Computed values

hexagonal tantalum disilicide (TaSi₂) (space group P6₂22, hexagonal), Ge impurity, rich limits from the elemental reference phases or the onset of spontaneous vacancy formation, neglecting secondary compound phases; optB86b-vdW on r2SCAN geometries (remark: not checked against measurements); equilibrium Ea for interstitial diffusion from the ground-state site, Ta-rich 5.57 eV; equilibrium Ea for interstitial diffusion from the ground-state site, Si-rich 4.89 eV
cubic zirconium nitride (ZrN) (space group Fm3̄m, cubic), Mn impurity, rich limits from the elemental reference phases or the onset of spontaneous vacancy formation, neglecting secondary compound phases; DFT (r2SCAN) (remark: not checked against measurements); equilibrium Ea for interstitial diffusion from the ground-state site, Zr-rich 5.39 eV; equilibrium Ea for interstitial diffusion from the ground-state site, N-rich 7.60 eV
tetragonal molybdenum disilicide (MoSi₂) (space group I4/mmm, tetragonal), Na impurity, rich limits from the elemental reference phases or the onset of spontaneous vacancy formation, neglecting secondary compound phases; DFT (r2SCAN) (remark: not checked against measurements; may not be converged with the cell's size; this route is in doubt); equilibrium Ea for interstitial diffusion from the ground-state site, Mo-rich 6.81 eV; equilibrium Ea for interstitial diffusion from the ground-state site, Si-rich 6.11 eV
cubic tungsten mononitride (WN) (space group Pm3̄m, cubic), Au impurity, rich limits from the elemental reference phases or the onset of spontaneous vacancy formation, neglecting secondary compound phases; PBEsol on r2SCAN geometries (remark: not checked against measurements); equilibrium Ea for interstitial diffusion from the ground-state site, W-rich 4.38 eV; equilibrium Ea for interstitial diffusion from the ground-state site, N-rich 4.68 eV
Ti (space group P63/mmc), dissolved Si; PBEsol on r2SCAN geometries (remark: the same calculation in r2SCAN missed its lab check); Q_int (equilibrium, from the most stable site) 2.56 eV
orthorhombic nickel monosilicide (NiSi) (space group Pnma, orthorhombic), Zn impurity, rich limits from the elemental reference phases or the onset of spontaneous vacancy formation, neglecting secondary compound phases; RPBE on r2SCAN geometries (remark: not checked against measurements); equilibrium Ea for interstitial diffusion from the ground-state site, Ni-rich 3.97 eV; equilibrium Ea for interstitial diffusion from the ground-state site, Si-rich 3.05 eV
TaN (space group P-6m2), dissolved Ag, rich limits set by the pure elements or spontaneous vacancies, ignoring other compounds; DFT (r2SCAN) (remark: not checked against measurements; a lower, disordered structure isn't counted; this route is in doubt); equilibrium Ea for interstitial diffusion from the ground-state site, Ta-rich 11.03 eV; equilibrium Ea for interstitial diffusion from the ground-state site, N-rich 13.68 eV
tetragonal tungsten disilicide (WSi₂) (space group I4/mmm, tetragonal), Ta impurity, rich limits from the elemental reference phases or the onset of spontaneous vacancy formation, neglecting secondary compound phases; RPBE on r2SCAN geometries (remark: not checked against measurements; may not be converged with the cell's size; this route is in doubt); equilibrium Ea for interstitial diffusion from the ground-state site, W-rich 9.72 eV; equilibrium Ea for interstitial diffusion from the ground-state site, Si-rich 10.63 eV
hexagonal tungsten carbide (WC) (space group P6̄m2, hexagonal), Na impurity, rich limits from the elemental reference phases or the onset of spontaneous vacancy formation, neglecting secondary compound phases; RPBE on r2SCAN geometries (remark: not checked against measurements); equilibrium Ea for interstitial diffusion from the ground-state site, W-rich 7.08 eV; equilibrium Ea for interstitial diffusion from the ground-state site, C-rich 7.49 eV
tetragonal dimolybdenum nitride (Mo₂N) (space group I4₁/amd, tetragonal), Al impurity, rich limits from the elemental reference phases or the onset of spontaneous vacancy formation, neglecting secondary compound phases; PBEsol on r2SCAN geometries (remark: not checked against measurements; the host's order may not be its lowest; the perfect host can distort, which makes this less sure; a lower, rearranged form of the interstitial may be missing; a lower, disordered structure isn't counted; this route is in doubt); equilibrium Ea for interstitial diffusion from the ground-state site, Mo-rich 6.46 eV; equilibrium Ea for interstitial diffusion from the ground-state site, N-rich 6.75 eV
TiN (space group Fm-3m), dissolved Al, rich limits set by the pure elements or spontaneous vacancies, ignoring other compounds; RPBE on r2SCAN geometries (remark: not checked against measurements); equilibrium Ea for interstitial diffusion from the ground-state site, Ti-rich 8.84 eV; equilibrium Ea for interstitial diffusion from the ground-state site, N-rich 10.60 eV
TiB2 (space group P6/mmm), dissolved Al, rich limits set by the pure elements or spontaneous vacancies, ignoring other compounds; DFT (r2SCAN) (remark: not checked against measurements; may not be converged with the cell's size; this route is in doubt); equilibrium Ea for interstitial diffusion from the ground-state site, Ti-rich 9.00 eV; equilibrium Ea for interstitial diffusion from the ground-state site, B-rich 11.94 eV